Calculated properties

| crystal | case | method | remark | result |
|---|---|---|---|---|
| clean, unfunctionalized surface of amorphous HfO2 | reaction [C6H7N]* + MoCl5 → [C6H7N]·MoCl5 at a full inhibitor layer of aniline (bound by aniline → C6H6N* + H*; 1.7 per nm²), supercell area 1.19 nm², p_gas = 10 Pa | transition-state theory on rev-vdW-DF2//r2SCAN+rVV10 | not checked against measurements; one patch of a glass that a learned potential made; with estimated vibrations | log10 of the net rate per site in s⁻¹, ignoring competing reactions (250 °C) -8.6; log10 of the net rate per site in s⁻¹, ignoring competing reactions (400 °C) -2.2; log10 of the net rate per site in s⁻¹, ignoring competing reactions (550 °C) 0.0 |
| amorphous Si3N4 with 4.3 NH2 and 4.3 NH per nm², carrying the product of Mo(PhEt)2 → Mo(PhEt)* + PhEt | reaction Mo(PhEt)* + H2 → Mo(H2)* + PhEt (with further changes of bonds, with the co-reactant's H-H bond parted), supercell area 1.16 nm², p_gas = 10 Pa | transition-state theory on r2SCAN+rVV10 | not checked against measurements; a lower path may exist; its edge-sharing tetrahedra may be unusually reactive; one patch of a glass that a learned potential made; other bonds change too; the precursor's own reaction is doubtful; the saddle covers only part of the step; the slab has a lower form | log10 of the net rate per site in s⁻¹, ignoring competing reactions (150 °C) -14.7; log10 of the net rate per site in s⁻¹, ignoring competing reactions (250 °C) -11.2; log10 of the net rate per site in s⁻¹, ignoring competing reactions (350 °C) -8.9; log10 of the net rate per site in s⁻¹, ignoring competing reactions (450 °C) -7.2 |
| dehydrated a-SiO2 (1.4 free OH nm⁻², strained and exposed Si) | reaction O-H* + GeH4 → O-GeH3* + H2, supercell area 1.45 nm², p_gas = 10 Pa | transition-state theory on r2SCAN+rVV10 | this method missed its lab check on sticking probabilities; one patch of a glass that a learned potential made; the slab has a lower form; with estimated vibrations | log10 of the net rate per site in s⁻¹, ignoring competing reactions (150 °C) -17.8; log10 of the net rate per site in s⁻¹, ignoring competing reactions (250 °C) -14.2; log10 of the net rate per site in s⁻¹, ignoring competing reactions (350 °C) -11.7; log10 of the net rate per site in s⁻¹, ignoring competing reactions (450 °C) -9.9 |
| amorphous Al2O3 with 7.2 OH per nm² | reaction O-H* + MoCl5 → O-MoCl4* + HCl at a full inhibitor layer of dichlorodimethylsilane (bound by SiMe2Cl2 + H* → SiC2H6Cl* + HCl; 3.6 per nm²), less one molecule per cell,, 1.11 nm² cell, gas at 10 Pa | transition-state theory on rev-vdW-DF2//r2SCAN+rVV10 | not checked against measurements; one patch of a glass that a learned potential made; the slab has a lower form; with estimated vibrations | log10 of the net rate per site in s⁻¹, ignoring competing reactions (250 °C) -7.7; log10 of the net rate per site in s⁻¹, ignoring competing reactions (400 °C) -6.3; log10 of the net rate per site in s⁻¹, ignoring competing reactions (550 °C) -5.3 |
| Ru (0001), bare | reaction Ru(EtCp)2 → C14H17Ru* + H* (by C-H scission; Ru(EtCp)2 = bis(ethylcyclopentadienyl)ruthenium) at a full inhibitor layer of iodoethane (bound by EtI → C2H4* + I* + ½ H2; 2.5 per nm²), supercell area 1.57 nm², p_gas = 10 Pa | transition-state theory on r2SCAN+rVV10 | not checked against measurements; assumes that the H is carried off; the inhibitors move aside, over an unknown barrier; with estimated vibrations | log10 of the net rate per site in s⁻¹, ignoring competing reactions (150 °C) -2.6; log10 of the net rate per site in s⁻¹, ignoring competing reactions (250 °C) -2.4; log10 of the net rate per site in s⁻¹, ignoring competing reactions (350 °C) -2.3 |
| W (110), bare | reaction Hf(OtBu)4 → C16H35HfO4* + H* (by C-H scission; Hf(OtBu)4 = tetrakis(tert-butoxo)hafnium) at a full inhibitor layer of ethanol (bound by EtOH → C2H5O* + ½ H2; 6.7 per nm²), supercell area 1.48 nm², p_gas = 10 Pa | transition-state theory on r2SCAN+rVV10 | not checked against measurements; a product has no bond to the surface, and might desorb; an unconfirmed saddle; assumes that the H is carried off; with estimated vibrations | log10 of the net rate per site in s⁻¹, ignoring competing reactions (150 °C) -27.1; log10 of the net rate per site in s⁻¹, ignoring competing reactions (250 °C) -23.3; log10 of the net rate per site in s⁻¹, ignoring competing reactions (350 °C) -20.7 |